[r2SCAN+rVV10] Si(100)-(2×1), with one NH2 and one H on each dimer, and every NH2 on the same side of the row, reaction Mo(CO)6 → Mo(CO)5* + CO, 1.18 nm² cell: Mo–N separation at the saddle point for the bond that forms = 2.92 angstrom, dTS(Mo–C) of the bond cleaved in the reaction = 2.67 angstrom, lower limit of the transition-state imaginary frequency = 137 1/cm, zero-point correction to the TS energy referenced to the separated reactants = -0.01 eV